Formula & Symmetry & Method & Result \\
\hline
triclinic PdAgNa2Cl6 & P1 & DFT-r2SCAN & effective mass of holes in a direction inclined at 8° to [1−11] 0.65 mₑ; effective mass of holes in a direction inclined at 10° to [1−1−1] 1.4 mₑ; effective mass of holes in a direction inclined at 10° to [11−1] 2.2 mₑ \\
cubic AuHf3C & Pm-3m & DFT-r2SCAN & reflectivity at 450 nm 53 %; reflectivity at 550 nm 45 %; reflectivity at 633 nm 41 %; reflectivity at 650 nm 41 % \\
C11H8Br3O7Re & P-1 & r2SCAN+rVV10 shifted to the HSE06 gap & 589 nm refractive index along an indicatrix axis inclined at 45° to a 1.79; refractive index at 589 nm at 36° to the c axis 2.23; refractive index at 589 nm for light polarized at 38° to b 2.47 \\
monoclinic CH6BeBr3P & Pc & r2SCAN+rVV10 & average Bader volume of Be 2.2 Å³; average Bader volume of C 13.0 Å³; average Bader volume of P 8.2 Å³; average Bader volume of H 7.5 Å³; average Bader volume of Br 38.7 Å³ \\